Relaxed structures from a DFT study of interstitial H near the interface of monoclinic ZrO2(001) on amorphous SiO2

They can include metastable forms and reference structures, such as a clean host or a free molecule. Learned potentials proposed many of the starting structures, and made any amorphous part.

A periodic cell (HO178Si39Zr50, net moment 1 μB), relaxed in HSE06:
268
Lattice="11.5549 0 0 0.1303 11.6515 0 0 0 26.6745" pbc="T T T"
O 10.604 1.855 0.147
O 0.542 4.133 0.09
O 2.889 8.722 0.123
O 8.017 8.914 0.123
O 3.488 11.434 0.104
O 1.181 6.818 0.231
O 6.236 4.196 0.354
O 2.8 2.313 0.539
O 0.593 9.395 0.531
O 9.728 5.363 0.559
O 7.513 0.289 0.653
Zr 5.756 11.503 0.687
O 5.463 7.1 0.822
Zr 3.542 6.84 1.014
Zr 10.084 9.09 1.006
Zr 0.805 2.265 1.274
Zr 7.835 4.528 1.287
Zr 9.195 0.805 1.439
Zr 4.784 3.23 1.428
Zr 0.137 5.65 1.619
Zr 2.436 10.2 1.581
Zr 6.868 8.061 1.697
O 1.214 0.337 1.815
O 3.674 4.939 1.796
O 8.39 2.72 1.855
O 5.922 9.827 1.912
O 10.733 7.43 2.047
O 5.507 1.483 2.393
O 10.198 10.8 2.433
O 7.798 6.23 2.497
O 0.913 3.833 2.581
O 3.312 8.464 2.604
O 8.698 8.743 2.749
O 10.923 1.771 2.785
O 1.743 6.339 2.821
O 3.902 11.064 2.812
O 6.366 4.052 2.873
O 8.198 0.578 3.318
O 3.561 2.888 3.261
O 10.417 5.181 3.266
O 1.26 9.839 3.295
O 5.939 7.665 3.528
Zr 0.226 0.022 3.7
Zr 7.215 2.329 3.742
Zr 2.656 4.67 3.736
Zr 9.58 7.049 3.755
Zr 4.888 9.448 3.783
Zr 4.008 1.082 4.053
Zr 8.745 10.406 4.125
Zr 10.947 3.404 4.197
Zr 6.377 5.758 4.207
Zr 1.792 8.024 4.156
O 1.96 0.805 4.447
O 4.373 5.441 4.51
O 6.725 10.124 4.499
O 8.939 3.071 4.556
O 11.33 7.629 4.602
O 5.9 1.351 5.067
O 1.309 3.689 5.138
O 10.624 10.669 5.074
O 8.278 6 5.16
O 3.665 8.343 5.187
O 11.261 1.492 5.385
O 6.681 3.818 5.436
O 2.1 6.134 5.428
O 9.051 8.46 5.417
O 4.439 10.821 5.385
O 3.623 2.089 5.931
O 1.376 9.067 5.946
O 10.58 4.437 6.001
O 8.354 11.42 5.958
O 6.006 6.67 6.086
Zr 1.614 1.766 6.332
Zr 6.348 11.056 6.34
Zr 8.552 4.101 6.406
Zr 3.963 6.423 6.408
Zr 10.95 8.695 6.391
Zr 9.984 0.437 6.742
Zr 5.363 2.781 6.747
Zr 0.786 5.119 6.817
Zr 7.761 7.416 6.835
Zr 3.134 9.756 6.775
O 6.794 9.21 7.146
O 2.17 11.562 7.077
O 9.059 2.272 7.187
O 4.423 4.587 7.174
O 11.411 6.917 7.269
O 6.253 1.077 7.695
O 1.657 3.406 7.748
O 10.957 10.387 7.673
O 8.632 5.721 7.825
O 4.024 8.05 7.789
O 0.12 1.31 8.003
O 7.094 3.658 8.046
O 2.486 5.975 8.038
O 4.844 10.614 7.974
O 9.449 8.265 8.089
O 2.021 9.416 8.533
O 8.886 0.098 8.558
O 4.305 2.461 8.567
O 11.247 4.759 8.675
O 6.706 7.099 8.731
Zr 1.108 11.227 8.924
Zr 7.978 1.907 8.952
Zr 3.37 4.262 8.997
Zr 5.715 8.896 8.994
Zr 10.318 6.576 9.122
Zr 4.745 0.62 9.324
Zr 0.172 2.939 9.426
Zr 9.45 9.942 9.382
Zr 7.152 5.268 9.507
Zr 2.524 7.644 9.463
O 2.739 0.267 9.704
O 7.465 9.607 9.78
O 9.733 2.45 9.935
O 5.141 4.903 9.911
O 0.52 7.211 9.936
O 11.328 10.232 10.232
O 6.64 0.863 10.295
O 2.058 3.227 10.333
O 4.432 7.878 10.41
O 9.041 5.416 10.469
O 0.49 0.997 10.614
O 7.418 3.311 10.583
O 2.816 5.777 10.589
O 5.211 10.336 10.564
O 9.771 7.947 10.816
O 4.362 1.645 11.118
O 2.108 8.903 11.154
O 9.039 11.037 11.192
O 11.375 3.888 11.339
Zr 2.352 1.202 11.587
Zr 9.319 3.646 11.633
O 6.773 6.138 11.567
Zr 4.689 5.887 11.696
Zr 0.116 8.313 11.747
Zr 7.121 10.539 11.656
Zr 6.187 2.229 11.842
Zr 3.881 9.515 11.915
Zr 10.841 11.619 11.883
Zr 1.702 4.664 11.962
Zr 8.439 7.083 12.413
O 7.574 8.811 12.422
O 3.049 11.209 12.364
O 1.432 6.898 12.626
O 5.073 3.829 12.654
O 11.091 9.904 12.738
O 7.241 0.681 12.934
O 9.706 1.615 12.904
O 2.555 2.88 12.927
O 7.706 3.078 13.084
O 3.976 7.776 13.054
O 5.499 10.566 13.14
O 0.689 0.609 13.227
O 9.464 4.922 13.187
O 3.255 5.447 13.345
O 10.582 7.094 13.273
Si 4.018 3.042 13.617
Si 2.698 6.948 13.631
O 4.768 1.538 13.678
Si 8.296 1.699 13.702
O 0.491 4.801 13.83
Si 10.601 5.657 14.044
Si 5.044 -0.001 14.291
O 1.579 9.86 14.327
O 8.207 6.973 14.446
Si 0.821 11.325 14.529
H 0.72 4.273 14.6
O 3.868 3.499 15.121
O 2.26 7.441 15.117
O 3.94 11.078 15.123
O 10.873 11.065 15.13
O 8.187 1.678 15.328
O 6.143 0.206 15.446
O 10.529 5.371 15.641
Si 1.604 8.844 15.601
O 9.056 9.162 15.673
O 1.516 0.344 15.776
Si 8.331 7.708 15.86
O 11.623 8.71 16.068
Si 10.445 9.84 16.109
Si 6.881 1.356 16.287
Si 2.917 11.159 16.351
O 5.967 2.698 16.505
O 6.878 7.891 16.519
Si 4.577 3.551 16.558
O 2.474 9.632 16.729
O 4.733 5.124 16.879
O 9.151 6.921 17.052
Si 10.363 5.875 17.18
O 3.414 0.271 17.614
O 3.485 2.924 17.559
O 0.193 6.566 17.64
O 10.332 10.423 17.594
O 7.208 0.736 17.744
O 4.651 7.704 17.709
Si 6.15 8.337 17.873
Si 4.233 6.162 18.024
O 6.364 9.928 17.987
O 10.122 4.71 18.315
O 2.652 6.064 18.28
Si 3.067 1.636 18.42
O 1.494 1.639 18.755
Si 7.072 11.149 18.784
Si 1.209 6.426 18.886
Si 10.13 10.7 19.158
O 5.031 5.679 19.34
O 6.705 7.713 19.275
O 8.526 10.788 19.427
O 10.779 0.408 19.541
O 3.986 1.694 19.727
O 1.279 7.801 19.707
Si 10.808 4.405 19.79
O 0.633 5.256 19.843
Si 0.383 1.46 19.924
O 6.004 11.488 19.948
O 10.824 9.51 20.017
O 11.172 2.866 20.06
Si 6.19 6.452 20.144
O 7.433 5.472 20.401
O 1.823 10.205 20.523
Si 0.711 9.016 20.58
Si 4.839 0.784 20.742
O 9.841 4.835 21.013
O 1.188 0.983 21.268
O 5.818 1.757 21.567
Si 8.371 5.013 21.632
O 5.51 6.854 21.568
Si 2.218 11.319 21.648
O 3.823 11.633 21.602
O 5.263 4.249 22.094
O 0.544 8.582 22.134
O 7.77 3.599 22.215
Si 6.261 3.024 22.445
Si 5.085 5.753 22.677
O 8.352 6.2 22.759
O 1.751 10.689 23.088
O 3.594 5.878 23.224
Si 0.768 9.43 23.494
O 6.068 2.488 23.968
O 6.066 5.916 23.95
O 10.901 9.934 24.045
Si 7.478 6.662 24.063
O 7.229 8.235 24.316
O 10.225 0.718 24.439
O 11.347 3.01 24.517
O 1.73 4.715 24.456
O 8.393 10.487 24.566
O 3.548 1.465 24.677
Si 3.241 5.208 24.666
O 1.351 8.496 24.675
O 10.812 5.536 24.85
Si 9.912 10.871 24.891
Si 4.827 2.458 24.984
O 4.177 3.927 25.024
Si 0.346 4.393 25.157
Si 11.2 1.632 25.303
O 8.243 6.084 25.371
Si 7.381 9.487 25.358
O 1.145 1.083 25.748
O 3.463 6.242 25.831
O 6.053 10.286 25.779
Si 9.781 6.262 25.859
Si 2.779 1.112 26.065
O 10.225 7.774 26.096
Si 1.391 8.301 26.277
O 5.259 1.865 26.445
O 10.051 10.855 26.508

A periodic cell (HO178Si39Zr50, net moment 1 μB), relaxed in HSE06:
268
Lattice="11.5549 0 0 0.1303 11.6515 0 0 0 26.6745" pbc="T T T"
O 10.588 1.857 0.134
O 0.535 4.132 0.081
O 2.879 8.722 0.112
O 8.004 8.924 0.12
O 3.473 11.43 0.102
O 1.184 6.808 0.236
O 6.195 4.193 0.343
O 2.78 2.31 0.526
O 0.579 9.385 0.523
O 7.502 0.295 0.636
O 9.72 5.349 0.572
Zr 5.746 11.508 0.662
O 5.458 7.102 0.794
Zr 3.539 6.837 0.98
Zr 10.065 9.093 0.996
Zr 0.785 2.266 1.267
Zr 7.797 4.536 1.269
Zr 9.176 0.818 1.431
Zr 4.749 3.226 1.416
Zr 0.118 5.648 1.618
Zr 2.415 10.197 1.575
Zr 6.845 8.074 1.689
O 1.191 0.339 1.809
O 8.361 2.732 1.841
O 3.643 4.946 1.785
O 5.886 9.836 1.895
O 10.711 7.431 2.037
O 5.476 1.485 2.381
O 10.169 10.808 2.42
O 7.77 6.236 2.482
O 0.884 3.831 2.576
O 3.283 8.46 2.593
O 8.672 8.751 2.734
O 10.895 1.773 2.776
O 1.703 6.335 2.837
O 3.862 11.063 2.822
O 6.335 4.059 2.862
O 3.526 2.89 3.247
O 8.168 0.589 3.306
O 10.394 5.188 3.268
O 1.228 9.841 3.284
O 5.907 7.671 3.512
Zr 0.198 0.025 3.692
Zr 7.18 2.336 3.733
Zr 2.626 4.675 3.733
Zr 9.55 7.055 3.741
Zr 4.855 9.453 3.779
Zr 3.972 1.087 4.048
Zr 1.762 8.028 4.148
Zr 8.709 10.415 4.114
Zr 10.912 3.409 4.191
Zr 6.343 5.764 4.195
O 1.924 0.812 4.445
O 8.902 3.079 4.548
O 4.339 5.443 4.506
O 6.69 10.135 4.489
O 11.296 7.643 4.591
O 5.863 1.363 5.059
O 1.274 3.698 5.136
O 8.241 6.011 5.144
O 10.588 10.676 5.065
O 3.63 8.353 5.18
O 11.225 1.501 5.382
O 6.642 3.83 5.431
O 2.07 6.142 5.435
O 9.01 8.474 5.389
O 4.407 10.83 5.385
O 3.583 2.103 5.921
O 1.34 9.084 5.934
O 8.318 11.434 5.948
O 10.544 4.445 5.995
O 5.968 6.684 6.07
Zr 1.576 1.777 6.33
Zr 6.31 11.073 6.336
Zr 8.512 4.114 6.398
Zr 3.929 6.427 6.41
Zr 10.908 8.723 6.365
Zr 9.941 0.459 6.739
Zr 5.316 2.798 6.747
Zr 0.752 5.124 6.807
Zr 7.72 7.433 6.814
Zr 3.095 9.764 6.77
O 6.758 9.231 7.141
O 2.134 11.575 7.075
O 9.017 2.291 7.185
O 4.376 4.598 7.179
O 11.381 6.933 7.245
O 6.205 1.092 7.691
O 10.916 10.408 7.662
O 1.612 3.417 7.751
O 8.589 5.739 7.806
O 3.983 8.058 7.782
O 0.079 1.328 8.004
O 7.045 3.671 8.048
O 9.412 8.291 8.036
O 4.804 10.625 7.978
O 2.442 5.981 8.052
O 1.979 9.425 8.526
O 8.839 0.122 8.556
O 4.247 2.47 8.561
O 11.198 4.775 8.662
O 6.656 7.113 8.704
Zr 1.076 11.244 8.918
Zr 7.935 1.932 8.959
Zr 3.3 4.267 9.018
Zr 5.671 8.912 8.988
Zr 10.288 6.599 9.059
Zr 4.707 0.638 9.326
Zr 0.118 2.959 9.435
Zr 9.415 9.958 9.36
Zr 7.073 5.289 9.497
Zr 2.486 7.651 9.462
O 2.698 0.284 9.707
O 7.433 9.591 9.792
O 9.675 2.494 9.936
O 5.067 4.913 9.906
O 0.473 7.225 9.932
O 11.289 10.256 10.218
O 6.599 0.893 10.295
O 1.983 3.259 10.36
O 4.386 7.894 10.398
O 8.983 5.507 10.464
O 0.447 1.022 10.611
O 7.376 3.35 10.603
O 2.743 5.792 10.632
O 5.191 10.343 10.571
O 9.704 8.024 10.695
O 4.316 1.681 11.108
O 2.078 8.929 11.142
O 9.005 11.035 11.19
O 11.289 3.916 11.352
O 6.707 6.165 11.502
Zr 2.308 1.232 11.591
Zr 9.257 3.677 11.669
Zr 4.619 5.897 11.706
Zr 0.094 8.348 11.727
Zr 7.11 10.492 11.678
Zr 6.141 2.233 11.848
Zr 3.847 9.529 11.911
Zr 10.808 11.64 11.875
Zr 1.566 4.728 12.039
Zr 8.505 7.066 12.145
O 3.033 11.234 12.354
O 7.586 8.761 12.463
O 5.019 3.849 12.66
O 1.403 6.972 12.663
O 11.083 9.94 12.732
O 7.217 0.667 12.928
O 9.673 1.647 12.885
O 2.497 2.909 12.937
O 3.956 7.778 13.048
O 7.657 3.067 13.107
O 9.211 5.088 13.119
O 10.493 7.147 13.052
O 5.485 10.558 13.139
O 0.671 0.629 13.218
O 3.178 5.458 13.39
Si 3.965 3.053 13.619
O 4.743 1.547 13.651
Si 8.265 1.687 13.696
Si 2.671 6.977 13.66
O 0.17 4.992 13.795
Si 10.207 5.885 14.167
Si 5.032 0.011 14.273
O 1.572 9.878 14.342
Si 0.825 11.352 14.525
H 0.381 4.491 14.588
O 8.803 6.87 14.71
O 3.834 3.446 15.143
O 3.926 11.095 15.103
O 10.882 11.089 15.135
O 2.281 7.478 15.153
O 8.19 1.657 15.322
O 6.127 0.214 15.433
Si 1.624 8.878 15.63
O 10.459 5.294 15.741
O 1.521 0.376 15.77
O 9.097 9.23 15.895
Si 8.593 7.693 16.084
O 11.65 8.743 16.13
Si 10.516 9.921 16.198
Si 6.881 1.349 16.279
Si 2.927 11.198 16.346
O 5.974 2.693 16.499
Si 4.581 3.541 16.557
O 7.061 7.733 16.568
O 2.498 9.674 16.746
O 4.745 5.124 16.82
Si 10.499 5.808 17.277
O 9.407 7.001 17.318
O 3.452 0.31 17.593
O 3.527 2.954 17.623
O 0.415 6.399 17.607
O 7.226 0.725 17.728
O 4.783 7.676 17.696
O 10.514 10.585 17.651
Si 6.287 8.283 17.876
O 6.507 9.876 17.937
Si 4.36 6.136 18.025
O 2.818 6.063 18.441
Si 3.118 1.643 18.454
O 10.238 4.691 18.453
O 1.552 1.626 18.82
Si 7.14 11.124 18.759
Si 1.333 6.41 18.933
Si 10.214 10.771 19.214
O 5.254 5.601 19.255
O 6.81 7.711 19.311
O 8.6 10.817 19.414
O 10.824 0.47 19.691
O 4.056 1.654 19.749
O 1.311 7.843 19.653
Si 10.929 4.428 19.927
O 6.052 11.423 19.917
Si 0.48 1.479 20.03
O 0.731 5.316 19.962
O 10.882 9.55 20.043
Si 6.314 6.418 20.144
O 11.331 2.904 20.215
O 7.567 5.472 20.451
O 1.896 10.209 20.542
Si 0.77 9.031 20.576
Si 4.924 0.737 20.744
O 9.946 4.829 21.15
O 1.31 0.979 21.347
O 5.929 1.707 21.548
O 5.54 6.794 21.527
O 3.925 11.588 21.631
Si 8.453 5 21.712
Si 2.317 11.292 21.689
O 5.299 4.197 22.062
O 0.6 8.571 22.123
O 7.816 3.588 22.267
Si 6.307 2.988 22.442
Si 5.103 5.701 22.642
O 8.392 6.187 22.834
O 1.833 10.645 23.115
O 3.606 5.834 23.177
Si 0.805 9.412 23.49
O 6.065 5.878 23.93
O 6.054 2.458 23.958
O 10.939 9.949 24.021
Si 7.461 6.639 24.098
O 7.199 8.211 24.334
O 10.21 0.717 24.426
O 1.707 4.745 24.439
O 11.35 3.005 24.507
O 8.411 10.447 24.536
Si 3.233 5.204 24.632
O 3.528 1.449 24.666
O 1.341 8.457 24.674
O 10.774 5.518 24.853
Si 9.923 10.858 24.869
Si 4.806 2.444 24.965
O 4.151 3.91 24.995
Si 0.333 4.394 25.149
Si 11.187 1.628 25.292
Si 7.379 9.482 25.346
O 8.2 6.069 25.43
O 1.127 1.069 25.741
O 3.469 6.243 25.793
O 6.056 10.3 25.752
Si 9.757 6.248 25.873
Si 2.759 1.103 26.056
O 10.203 7.761 26.092
Si 1.381 8.29 26.276
O 5.235 1.86 26.431
O 10.05 10.845 26.487

A periodic cell (HO178Si39Zr50, charge -1), relaxed in HSE06:
268
Lattice="11.5549 0 0 0.1303 11.6515 0 0 0 26.6745" pbc="T T T"
O 10.576 1.88 0.125
O 0.52 4.153 0.077
O 2.87 8.736 0.111
O 7.995 8.953 0.118
O 3.458 11.442 0.09
O 1.165 6.829 0.225
O 6.187 4.208 0.328
O 2.76 2.324 0.517
O 0.572 9.411 0.511
O 7.49 0.32 0.636
O 9.725 5.372 0.585
Zr 5.73 11.536 0.678
O 5.446 7.109 0.814
Zr 3.523 6.856 1.001
Zr 10.058 9.121 0.992
Zr 0.772 2.291 1.264
Zr 7.787 4.565 1.259
Zr 9.167 0.844 1.427
Zr 4.748 3.249 1.414
Zr 0.121 5.671 1.622
Zr 2.412 10.219 1.573
Zr 6.843 8.091 1.689
O 1.184 0.361 1.795
O 8.362 2.765 1.826
O 3.635 4.957 1.772
O 5.883 9.85 1.881
O 10.716 7.461 2.027
O 5.479 1.505 2.369
O 10.168 10.833 2.407
O 7.775 6.258 2.482
O 0.892 3.854 2.572
O 3.29 8.487 2.591
O 8.674 8.777 2.709
O 10.893 1.802 2.767
O 6.335 4.086 2.849
O 1.724 6.364 2.819
O 3.874 11.094 2.794
O 3.543 2.92 3.249
O 8.18 0.626 3.297
O 10.408 5.22 3.267
O 1.236 9.869 3.28
O 5.927 7.706 3.52
Zr 0.207 0.058 3.688
Zr 7.196 2.374 3.729
Zr 2.633 4.7 3.737
Zr 9.556 7.087 3.732
Zr 4.864 9.484 3.772
Zr 3.985 1.112 4.044
Zr 8.719 10.441 4.103
Zr 10.927 3.439 4.197
Zr 6.351 5.789 4.202
Zr 1.775 8.053 4.154
O 1.936 0.848 4.422
O 8.915 3.113 4.542
O 4.347 5.481 4.485
O 6.697 10.186 4.454
O 11.308 7.662 4.579
O 5.88 1.399 5.041
O 10.602 10.707 5.047
O 1.29 3.729 5.13
O 8.261 6.045 5.152
O 3.649 8.383 5.174
O 9.014 8.512 5.336
O 11.243 1.535 5.365
O 6.66 3.867 5.414
O 2.082 6.175 5.43
O 4.415 10.865 5.359
O 3.605 2.12 5.919
O 1.356 9.104 5.926
O 8.332 11.458 5.931
O 10.561 4.488 5.985
O 5.978 6.691 6.069
Zr 1.593 1.808 6.324
Zr 10.911 8.756 6.344
Zr 6.322 11.11 6.317
Zr 8.529 4.156 6.402
Zr 3.942 6.457 6.414
Zr 9.954 0.49 6.735
Zr 5.341 2.834 6.743
Zr 0.76 5.163 6.826
Zr 7.739 7.469 6.808
Zr 3.111 9.788 6.768
O 2.144 11.594 7.04
O 6.742 9.244 7.082
O 9.061 2.344 7.172
O 4.385 4.625 7.153
O 11.408 6.981 7.254
O 10.94 10.435 7.639
O 6.227 1.123 7.661
O 1.639 3.448 7.736
O 8.627 5.768 7.838
O 4.004 8.082 7.778
O 9.408 8.335 7.93
O 4.821 10.657 7.939
O 0.107 1.363 7.983
O 7.08 3.714 8.026
O 2.464 6.007 8.059
O 8.882 0.19 8.521
O 2.012 9.448 8.527
O 4.295 2.518 8.557
O 11.217 4.805 8.656
O 6.709 7.162 8.7
Zr 1.096 11.283 8.907
Zr 7.998 1.982 8.955
Zr 3.334 4.308 9.019
Zr 5.698 8.942 8.963
Zr 10.292 6.67 9.067
Zr 4.735 0.666 9.289
Zr 9.448 9.968 9.339
Zr 0.162 2.996 9.42
Zr 7.146 5.333 9.526
Zr 2.487 7.675 9.486
O 2.722 0.334 9.658
O 7.426 9.708 9.698
O 5.13 4.984 9.873
O 0.526 7.185 9.93
O 9.725 2.535 9.96
O 11.329 10.335 10.185
O 6.629 0.938 10.251
O 2.024 3.288 10.332
O 4.443 7.88 10.4
O 9.75 8.165 10.471
O 5.172 10.376 10.528
O 0.485 1.082 10.601
O 7.41 3.401 10.566
O 9.02 5.538 10.583
O 2.861 5.715 10.669
O 4.348 1.676 11.075
O 2.118 8.904 11.137
O 9.021 11.093 11.124
O 11.361 3.987 11.329
O 6.703 6.235 11.51
Zr 2.345 1.278 11.552
Zr 7.108 10.62 11.603
Zr 9.329 3.748 11.699
Zr 4.713 6.03 11.655
Zr 11.564 8.342 11.698
Zr 10.692 0.027 11.849
Zr 6.166 2.299 11.788
Zr 3.849 9.581 11.901
Zr 1.518 4.721 12.139
O 2.991 11.261 12.314
O 7.599 8.942 12.401
O 5.037 3.945 12.505
Zr 8.457 7.191 12.453
O 1.395 6.9 12.672
O 11.079 9.977 12.696
O 9.627 1.629 12.814
O 10.357 7.229 12.767
O 7.195 0.737 12.89
O 2.6 2.943 12.855
O 3.964 7.825 13.013
O 7.627 3.141 13.073
O 5.45 10.657 13.107
O 0.631 0.613 13.255
O 3.338 5.496 13.305
O 9.802 4.41 13.509
O 4.828 1.686 13.61
Si 4.036 3.187 13.558
Si 2.704 6.963 13.622
Si 8.251 1.757 13.655
O 0.798 4.594 13.95
Si 5.033 0.134 14.225
O 1.571 9.838 14.315
O 8.091 6.882 14.397
Si 10.984 3.998 14.549
Si 0.751 11.278 14.52
H 11.062 2.543 14.678
O 3.852 11.366 15.029
O 3.961 3.598 15.079
O 2.365 7.456 15.128
O 10.825 10.932 15.132
O 8.175 1.705 15.281
O 6.113 0.253 15.414
Si 1.712 8.854 15.611
O 9.211 8.886 15.706
O 1.389 0.281 15.824
Si 8.448 7.452 15.847
O 10.745 4.493 16.071
O 0.232 8.708 16.228
Si 10.505 9.714 16.154
Si 6.887 1.382 16.254
Si 2.901 11.242 16.307
O 5.99 2.724 16.519
Si 4.612 3.597 16.539
O 7.085 7.693 16.68
O 2.667 9.664 16.65
O 9.327 6.506 16.836
O 4.777 5.156 16.91
Si 10.485 5.49 17.28
O 3.503 2.97 17.526
O 3.374 0.333 17.597
O 10.278 10.357 17.607
O 7.245 0.732 17.692
O 0.285 6.298 17.665
O 4.78 7.701 17.782
Si 6.302 8.285 17.934
O 6.523 9.881 17.958
Si 4.331 6.166 18.094
Si 3.08 1.701 18.409
O 2.766 6.076 18.443
O 10.111 4.645 18.636
Si 7.132 11.159 18.747
O 1.521 1.76 18.799
Si 1.258 6.338 18.945
Si 10.16 10.732 19.155
O 5.194 5.651 19.361
O 6.813 7.735 19.387
O 10.849 0.437 19.469
O 8.568 10.879 19.465
O 4.019 1.723 19.709
O 1.194 7.772 19.666
O 6.015 11.49 19.869
Si 0.436 1.463 19.965
Si 10.888 4.378 20.042
O 0.725 5.219 19.998
O 10.844 9.569 20.056
Si 6.306 6.444 20.211
O 11.236 2.833 20.313
O 7.561 5.488 20.504
O 1.89 10.125 20.514
Si 0.715 8.994 20.57
Si 4.875 0.784 20.694
O 1.245 0.898 21.266
O 9.95 4.822 21.289
O 5.863 1.741 21.539
O 5.566 6.833 21.611
Si 2.288 11.247 21.627
O 3.883 11.598 21.557
Si 8.432 5.002 21.773
O 5.277 4.231 22.093
O 0.547 8.56 22.127
O 7.782 3.584 22.294
Si 6.267 3.001 22.449
Si 5.09 5.728 22.691
O 8.352 6.184 22.898
O 1.825 10.629 23.073
O 3.584 5.869 23.197
Si 0.785 9.416 23.478
O 6.021 2.46 23.959
O 6.029 5.878 24.001
O 10.932 9.975 24.016
Si 7.422 6.649 24.154
O 10.188 0.74 24.417
O 1.677 4.784 24.439
O 7.164 8.225 24.359
O 11.341 3.022 24.501
O 8.399 10.457 24.525
Si 3.205 5.227 24.647
O 3.502 1.46 24.66
O 1.331 8.474 24.668
O 10.735 5.527 24.853
Si 9.908 10.878 24.861
Si 4.774 2.457 24.967
O 4.114 3.922 24.991
Si 0.308 4.415 25.149
Si 11.172 1.644 25.285
Si 7.361 9.51 25.352
O 8.17 6.093 25.49
O 1.108 1.073 25.725
O 3.453 6.256 25.811
O 6.044 10.336 25.752
Si 9.743 6.271 25.889
Si 2.736 1.114 26.052
O 10.188 7.786 26.083
Si 1.373 8.311 26.272
O 5.212 1.878 26.43
O 10.037 10.869 26.477
